{"compound": "cubic Fe21Ti2B6", "space_group": "Fm-3m, No. 225", "method": "DFT (r2SCAN)", "Ti 3d orbital occupancy per atom": 2.9, "centre of gravity of the occupied Ti 3d states with respect to the Fermi energy [eV]": -2.10, "Fe 3d orbital occupancy per atom": 6.7, "centre of gravity of the occupied Fe 3d states with respect to the Fermi energy [eV]": -2.82, "B 2p orbital occupancy per atom": 3.0, "centre of gravity of the occupied B 2p states with respect to the Fermi energy [eV]": -4.35}
{"compound": "tetragonal Hg2SrF8", "space_group": "I422, No. 97", "method": "DFT (r2SCAN)", "magnetization M [μB per atom]": 0.00}
{"compound": "monoclinic ThCaK2O4", "space_group": "P2/m, No. 10", "method": "DFT (r2SCAN)", "calculated direct band gap [eV]": 4.15, "calculated band gap with SOC [eV]": 3.93}
{"compound": "orthorhombic PdLa2Ge3", "space_group": "Fmmm, No. 69", "method": "DFT (r2SCAN)", "formation energy per atom [eV per atom]": -0.98}
{"compound": "rhombohedral TaHPo2", "space_group": "R3m, No. 160", "method": "r2SCAN+rVV10", "H quadrupolar coupling magnitude [MHz]": 0.030, "highest NQR transition frequency for H [MHz]": 0.022}
{"compound": "orthorhombic Au3PdSc4", "space_group": "Pmmm, No. 47", "method": "DFT (r2SCAN)", "bulk elastic modulus [GPa]": 118}
{"compound": "orthorhombic Al4CuPtSc2", "space_group": "Amm2, No. 38", "method": "DFT (r2SCAN)", "plasma energy [eV]": 3.24, "rms band velocity at the Fermi level [×10⁵ m/s]": 4.82, "ρ·λ [×10⁻¹⁶ Ω m²]": 24.8, "lowest plasma frequency ω_p [eV]": 2.02, "maximum Drude plasma frequency [eV]": 3.96, "ρλ product along the best axis [×10⁻¹⁶ Ω m²]": 17.1}
{"compound": "monoclinic NdTl3Sb2Se6", "space_group": "C2/m, No. 12", "method": "r2SCAN+rVV10", "remark": "4f levels left out", "E_above_hull [meV/atom]": 8, "mass per unit volume [g/cm3]": 7.04, "formation enthalpy with spin-orbit coupling [eV per atom]": -0.748}
{"compound": "rhombohedral Mn2AgCsI8", "space_group": "R-3, No. 148", "method": "r2SCAN+U+rVV10", "mean atoms-in-molecules (AIM) basin volume for Cs [Å³]": 41.2, "mean atoms-in-molecules (AIM) basin volume for Ag [Å³]": 19.1, "mean atoms-in-molecules (AIM) basin volume for Mn [Å³]": 15.8, "mean atoms-in-molecules (AIM) basin volume for I [Å³]": 46.3}
{"compound": "monoclinic Al2Ba3Ge4", "space_group": "C2/m, No. 12", "method": "DFT (r2SCAN)", "CIE L*": 72, "a*": 2, "CIELAB b*": 3, "C*": 3}
{"compound": "trigonal Ni2MgTl3F9", "space_group": "P-3m1, No. 164", "method": "r2SCAN+U", "EFG V_zz (Mg) [×10²¹ V/m²]": 0.018, "electric field gradient asymmetry η at the magnesium nucleus": 0.00, "Mg quadrupolar coupling magnitude [MHz]": 0.088, "highest NQR transition frequency for Mg [MHz]": 0.026, "EFG V_zz (Ni) [×10²¹ V/m²]": 0.007, "electric field gradient asymmetry η at the nickel nucleus": 0.00}
{"compound": "hexagonal CrTe2 (chromium ditelluride)", "space_group": "P63/mmc, No. 194", "method": "r2SCAN+rVV10", "volume per atom [A^3/atom]": 25.8}
{"compound": "triclinic Cr3Sr5F19", "space_group": "P1, No. 1", "method": "hybrid DFT (HSE06)", "magnitude of the largest Cr magnetic moment within atomic spheres [μB]": 2.42}
{"compound": "orthorhombic AlPd3Y3", "space_group": "Cmcm, No. 63", "method": "DFT (r2SCAN)", "Y 4d orbital occupancy per atom": 1.9, "centre of gravity of the occupied Y 4d states with respect to the Fermi energy [eV]": -2.18, "Pd 4d orbital occupancy per atom": 9.3, "centre of gravity of the occupied Pd 4d states with respect to the Fermi energy [eV]": -3.61, "Al 3p orbital occupancy per atom": 2.4, "centre of gravity of the occupied Al 3p states with respect to the Fermi energy [eV]": -2.58}
{"compound": "Ag6F5", "space_group": "C2/m", "method": "DFT (r2SCAN)", "volume per atom [A^3/atom]": 14.4}
{"compound": "orthorhombic AlAg2Ca", "space_group": "Pnma, No. 62", "method": "DFT (r2SCAN)", "Ag 4d orbital occupancy per atom": 9.8, "centre of gravity of the occupied Ag 4d states with respect to the Fermi energy [eV]": -5.33, "Al 3p orbital occupancy per atom": 3.0, "centre of gravity of the occupied Al 3p states with respect to the Fermi energy [eV]": -2.41}
{"compound": "trigonal CdMgS2", "space_group": "P3m1, No. 156", "method": "hybrid DFT (HSE06)", "calculated direct band gap [eV]": 2.70, "calculated band gap with SOC [eV]": 2.68}
{"compound": "orthorhombic GaCa2Si3", "space_group": "Fmmm, No. 69", "method": "DFT (r2SCAN)", "width of the photon-energy range with hyperbolic dispersion [eV]": 0.00, "average interband ε₂ between 800 and 2500 nm": 25}
{"compound": "monoclinic C6H4N6O8Pb3", "space_group": "C2/c, No. 15", "method": "r2SCAN+rVV10", "electron effective mass along a direction 13° from [101] [m_0]": 0.83, "electron effective mass along a direction 5° from [10−1] [m_0]": 2.2, "electron effective mass along b [m_0]": 2.2}
{"compound": "monoclinic Ag2CsI2Br", "space_group": "P21/m, No. 11", "method": "r2SCAN+rVV10", "calculated direct band gap [eV]": 2.37, "calculated band gap with SOC [eV]": 2.21}
{"compound": "AgGaSn3", "space_group": "C2/m", "method": "DFT (r2SCAN)", "mean atoms-in-molecules (AIM) basin volume for Ag [Å³]": 21.2, "mean atoms-in-molecules (AIM) basin volume for Ga [Å³]": 20.9, "mean atoms-in-molecules (AIM) basin volume for Sn [Å³]": 28.6}
{"compound": "triclinic PuRb2Br4F2", "space_group": "P-1, No. 2", "method": "r2SCAN+U", "E_above_hull [meV/atom]": 59, "mass per unit volume [g/cm3]": 4.52}
{"compound": "monoclinic VSbO2Cl", "space_group": "P21/m, No. 11", "system": "Sb-121 Moessbauer spectrometry", "method": "DFT (r2SCAN)", "chemical isomer shift of antimony with respect to InSb [mm/s]": -5.29, "Sb quadrupole interaction eQV_zz [mm/s]": 14.61, "EFG V_zz (Sb) [×10²¹ V/m²]": -33.3, "electric field gradient asymmetry η at the antimony nucleus": 0.66}
{"compound": "Mn4Co3Pt", "space_group": "Pmmm", "method": "DFT (r2SCAN)", "C44 [GPa]": 70.0, "C55 [GPa]": 125, "C66 [GPa]": 125}
{"compound": "rhombohedral UHg2RbI6", "space_group": "R-3, No. 148", "method": "r2SCAN+U", "E_above_hull [meV/atom]": 178, "mass per unit volume [g/cm3]": 5.17}
{"compound": "orthorhombic Hf3Sr4O10", "space_group": "Cmce, No. 64", "method": "r2SCAN shifted to the HSE06 gap", "n (E ∥ a, λ = 589 nm)": 1.98, "refractive index at 589 nm for light polarized along b": 1.96, "c-axis refractive index at 589 nm": 1.96}
{"compound": "orthorhombic Al3Pt4La2", "space_group": "Cmce, No. 64", "method": "DFT (r2SCAN)", "ε_2^inter(0.5 eV)": 78, "ε_2^inter(0.75 eV)": 63, "ε_2^inter(1 eV)": 44, "ε_2^inter(1.25 eV)": 33, "ε_2^inter(1.5 eV)": 21, "ε_2^inter(2 eV)": 17}
{"compound": "orthorhombic SnPd3O6", "space_group": "Cmmm, No. 65", "method": "DFT (r2SCAN)", "plasma energy [eV]": 1.82, "rms band velocity at the Fermi level [×10⁵ m/s]": 2.02, "ρ·λ [×10⁻¹⁶ Ω m²]": 34.1, "lowest plasma frequency ω_p [eV]": 0.63, "maximum Drude plasma frequency [eV]": 2.35, "ρλ product along the best axis [×10⁻¹⁶ Ω m²]": 21.5}
{"compound": "CsK2MgF5", "space_group": "Immm", "method": "hybrid DFT (HSE06)", "calculated band gap E_g [eV]": 8.21}
{"compound": "FeCrGeSe4", "space_group": "P4122", "method": "hybrid DFT (HSE06)", "calculated band gap E_g [eV]": 0.00}
{"compound": "orthorhombic Zn5La6Ge", "space_group": "Cmmm, No. 65", "method": "DFT (r2SCAN)", "magnetization M [μB per atom]": 0.00}
{"compound": "tetragonal GaNiPt2", "space_group": "I4/mmm, No. 139", "method": "DFT (r2SCAN)", "distance between the nearest platinum and gallium atoms [Å]": 2.65, "distance between the nearest platinum and nickel atoms [Å]": 2.65}